Crystal, Space group, System, Functional, Remark, Result
double perovskite CrMn2SbO6, -, "neutral vacancy on the manganese sublattice, 40-atom supercell", PBEsol, not the ground state, calculated gap between filled and empty levels 0.000 eV
Cs7Fe4F15, P21/c, -, TPSS, -, largest spin moment on one atom 3.661 μB
In4AlAs3Sb2, Cm, "(0 1 0) face, 6.5 Å slab", LDA, -, electron affinity 4.57 eV
HfSTe, P21/m, "neutral sulfur self-interstitial, 24 atoms per supercell, pure elements as reference", rVV10, -, formation energy 0.84 eV